Simulation summary

## cobaltous sulfide (R3m, no. 160), non-spin-polarized
r²SCAN+rVV10 results
density: 5.85 g/cm³
cohesive energy: 4.42 eV/atom
states at Fermi level: 0.661 per eV per atom
experimental value: CoS (P63/mmc): density = 5.45 g/cm³ (sulfur-rich CoS1+x, x = 0.04-0.13), cohesive energy = 805 kJ/mol (heats of formation)

## chromous oxide (P42/mmc, no. 131)
HSE06 results
formation energy: -2.01 eV/atom